Computed values

formula & case & functional & remark & result \\
\hline
pristine W(110) & diethyl sulfide adsorbed, surface cell area 1.13 nm² & transition-state theory on r2SCAN+rVV10 & - & Arrhenius activation energy of molecular desorption (250 °C) 2.41 eV; log10 of the prefactor of molecular desorption in s⁻¹ (250 °C) 17.4; log10 of the rate constant of molecular desorption in s⁻¹ (150 °C) -11.3; log10 of the rate constant of molecular desorption in s⁻¹ (250 °C) -5.8; log10 of the rate constant of molecular desorption in s⁻¹ (350 °C) -2.1; log10 of the rate constant of molecular desorption in s⁻¹ (450 °C) 0.6 \\
methylated amorphous SiO2 (a model of SiOCH), with 2.8 Si-CH3 and 1.4 OH per nm², carrying the product of O-H* + RuCp2 → O-Ru(C5H5)* + CpH & H2 adsorbed, surface cell area 1.45 nm² & transition-state theory on optB88-vdW//r2SCAN+rVV10 & not checked against measurements; one patch of a glass that a learned potential made; the slab may have a lower form & Arrhenius activation energy of molecular desorption (250 °C) 0.25 eV; log10 of the rate constant of molecular desorption in s⁻¹ (150 °C) 12.3; log10 of the rate constant of molecular desorption in s⁻¹ (250 °C) 12.9 \\